Calculated properties

formula  case  functional  remark  work function of the uncoated surface [eV]
clean Cu(100)  ordered monolayer of the thiol C8H18S (R-SH → RS* + ½ H2, R = octyl), packing density 4.51 molecules/nm², 2 per supercell  r2SCAN+rVV10 on rev-vdW-DF2 geometries  not checked against measurements  4.65